Simulation summary

GaScYN3 (space group P3m1) | r2SCAN+D3(BJ) | lowest Γ-point phonon frequency excluding acoustic modes (imaginary reported as negative): 95.13 cm⁻¹ | direction-averaged optical dielectric constant: 8.470 | polarization-averaged long-wavelength refractive index: 2.910